## clean TiN(100), reaction Mo(CO)6 → Mo(CO)5* + CO* at a full inhibitor layer of pivalic acid (bound by tBuCOOH → C5H9O2* + ½ H2; 3.9 per nm²), less one molecule per cell,, 1.78 nm² surface unit cell, gas-phase pressure of 10 Pa
transition-state theory on rev-vdW-DF2//r2SCAN+rVV10 results
remark: not checked against measurements; its electronic state is in doubt; with estimated vibrations
common logarithm of the net per-site reaction rate in s⁻¹ at 150 °C, competition from other reactions ignored: -34.8
common logarithm of the net per-site reaction rate in s⁻¹ at 250 °C, competition from other reactions ignored: -28.5
common logarithm of the net per-site reaction rate in s⁻¹ at 350 °C, competition from other reactions ignored: -24.2

## hydroxylated monoclinic HfO2(-111) surface with 2.3 terminal and 2.3 bridging OH groups per nm², reaction Hf(NMe2)4 → Hf(NMe2)3* + NMe2* (Hf(NMe2)4 = tetrakis(dimethylamido)hafnium) at a full inhibitor layer of (dimethylamino)trimethylsilane (bound by SiMe3(NMe2) + H* → SiC3H9* + C2H7N; 3.1 per nm²), 1.31 nm² surface unit cell, gas-phase pressure of 10 Pa
transition-state theory on optB88-vdW//r2SCAN+rVV10 results
remark: not checked against measurements; from a constrained structure, not a true saddle; the final products' energy is unknown; with estimated vibrations
common logarithm of the net per-site reaction rate in s⁻¹ at 150 °C, competition from other reactions ignored: -56.6
common logarithm of the net per-site reaction rate in s⁻¹ at 250 °C, competition from other reactions ignored: -47.5
common logarithm of the net per-site reaction rate in s⁻¹ at 350 °C, competition from other reactions ignored: -41.3

## clean Ru(0001), reaction SiH2(NEt2)2 → C8H21N2Si* + H* (by C-H scission; SiH2(NEt2)2 = bis(diethylamino)silane) at a full inhibitor layer of butanethiol (bound by BuSH → C4H9S* + ½ H2; 5.7 per nm²), less one molecule per cell,, 1.57 nm² surface unit cell, gas-phase pressure of 10 Pa
transition-state theory on optB88-vdW//r2SCAN+rVV10 results
remark: not checked against measurements; an unconfirmed saddle; assumes that the H is carried off; with estimated vibrations
common logarithm of the net per-site reaction rate in s⁻¹ at 150 °C, competition from other reactions ignored: -8.6
common logarithm of the net per-site reaction rate in s⁻¹ at 250 °C, competition from other reactions ignored: -7.7
common logarithm of the net per-site reaction rate in s⁻¹ at 350 °C, competition from other reactions ignored: -7.0

## bare W(110), reaction [C3H4F3S]* + HfCl4 → Cl* + [C3H4F3S]HfCl3 at a full inhibitor layer of CF3C2H4SH (bound by CF3C2H4SH → C3H4SF3* + ½ H2; 6.1 per nm²), less one molecule per cell,, 1.48 nm² cell, gas at 10 Pa
transition-state theory on rev-vdW-DF2//r2SCAN+rVV10 results
remark: not checked against measurements; from a constrained structure, not a true saddle; the reference layer relaxed to a lower form; the top may be a constrained point on the way into the layer; with estimated vibrations
common logarithm of the net per-site reaction rate in s⁻¹ at 150 °C, competition from other reactions ignored: -21.8
common logarithm of the net per-site reaction rate in s⁻¹ at 250 °C, competition from other reactions ignored: -17.9
common logarithm of the net per-site reaction rate in s⁻¹ at 350 °C, competition from other reactions ignored: -15.1

## amorphous SiO2 with 4.1 OH/nm², reaction [C7H5O2]* + Ru(tmm)(CO)3 → [C7H5O2]Ru(tmm)(CO)2* + CO (Ru(tmm)(CO)3 = tricarbonyl(trimethylenemethane)ruthenium) at a full inhibitor layer of benzoic acid (bound by PhCOOH + OH* → C7H5O2* + H2O; 3.4 per nm²), 1.45 nm² surface unit cell, gas-phase pressure of 10 Pa
transition-state theory on HSE06-D3(BJ)//r2SCAN+rVV10 results
remark: not checked against measurements; one patch of a glass that a learned potential made; the slab has a lower form; with estimated vibrations
common logarithm of the net per-site reaction rate in s⁻¹ at 150 °C, competition from other reactions ignored: -18.9
common logarithm of the net per-site reaction rate in s⁻¹ at 250 °C, competition from other reactions ignored: -15.6
common logarithm of the net per-site reaction rate in s⁻¹ at 350 °C, competition from other reactions ignored: -13.4

## clean Cu(111), reaction [CH3O3S]* + Ru(tmm)(CO)3 → [CH3O3S]Ru(tmm)(CO)2* + CO (Ru(tmm)(CO)3 = tricarbonyl(trimethylenemethane)ruthenium) at a full inhibitor layer of methanesulfonic acid (bound by MeSO3H → CH3SO3* + ½ H2; 5.4 per nm²), 1.48 nm² surface unit cell, gas-phase pressure of 10 Pa
transition-state theory on r2SCAN+rVV10 results
remark: not checked against measurements; an unconfirmed saddle; the reference layer relaxed to a lower form; with estimated vibrations
common logarithm of the net per-site reaction rate in s⁻¹ at 150 °C, competition from other reactions ignored: -18.8
common logarithm of the net per-site reaction rate in s⁻¹ at 250 °C, competition from other reactions ignored: -15.5
common logarithm of the net per-site reaction rate in s⁻¹ at 350 °C, competition from other reactions ignored: -13.1

## bare amorphous Al2O3 substrate, reaction Ru(EtCp)2 → Ru(EtCp)* + EtCp* (Ru(EtCp)2 = bis(ethylcyclopentadienyl)ruthenium) at a full inhibitor layer of aniline (bound by aniline → C6H6N* + H*; 2.7 per nm²), less one molecule per cell,, 1.11 nm² surface unit cell, gas-phase pressure of 10 Pa
transition-state theory on HSE06-D3(BJ)//r2SCAN+rVV10 results
remark: not checked against measurements; an unconfirmed saddle; crowded by its periodic images; one patch of a glass that a learned potential made; the product can fall back, so it assumes a further step that takes 1 s; with estimated vibrations
common logarithm of the net per-site reaction rate in s⁻¹ at 150 °C, competition from other reactions ignored: -44.6
common logarithm of the net per-site reaction rate in s⁻¹ at 250 °C, competition from other reactions ignored: -37.2
common logarithm of the net per-site reaction rate in s⁻¹ at 350 °C, competition from other reactions ignored: -33.4

## hydroxylated monoclinic ZrO2(-111), with 4.5 bridging OH per nm², carrying the product of O-H* + Ru(PhEt)(Et-chd) → O-Ru(PhEt)(Et-chd·H)*, reaction Ru(PhEt)(Et-chd·H)* + H2 → Ru(Et-chd·H)(H2)* + PhEt (with further changes of bonds, with the co-reactant's H-H bond parted), 1.33 nm² cell, gas at 10 Pa
transition-state theory on HSE06-D3(BJ)//r2SCAN+rVV10 results
remark: not checked against measurements; a lower path may exist; an unconfirmed saddle; other bonds change too; the saddle may be that of another motion; with estimated vibrations
common logarithm of the net per-site reaction rate in s⁻¹ at 150 °C, competition from other reactions ignored: -9.8
common logarithm of the net per-site reaction rate in s⁻¹ at 250 °C, competition from other reactions ignored: -7.5
common logarithm of the net per-site reaction rate in s⁻¹ at 350 °C, competition from other reactions ignored: -5.9
common logarithm of the net per-site reaction rate in s⁻¹ at 450 °C, competition from other reactions ignored: -4.7